Simulation summary

Formula, Symmetry, System, Method, Substitution energy [eV]
SiC4, R3m, "N substituting for C (site 8 of 8), 1 in 32", MACE-MPA-0 (machine-learned potential), -2.02